rev-vdW-DF2 predicts that ZrTiN [Pmmn] (remark: doubtful: it includes the strain energy of another functional's geometry) has a heat of formation of -1.34 eV per atom.
vdW-DF2 gives a neutral lanthanum-site vacancy (V(La)) in MgLa₃O [Pm-3m] (40-atom cell) a D(E) averaged from about 0.4 eV below to about 0.4 eV above EF of 0.971 states/eV per atom.
MS-PBEl gives C substituting for N (site 3 of 7) in Sc4In3N7 [Imm2] (1 in 14) (remark: doubtful: it includes the strain energy of another functional's geometry) a ΔE_sub of 3.36 eV.
PBEsol predicts that a neutral cadmium-site vacancy (V(Cd)) (next to 1 Se and 3 Te) in ordered CdSe₀.₅Te₀.₅ [P3m1] (36-atom cell, from the pure elements) has a defect formation energy of 2.32 eV.